Formula	Space group	Method	Calculated smallest direct gap [eV]
trigonal Zn₃Mg₃Se₅Te	P3m1, trigonal	GGA-PBEsol	0.733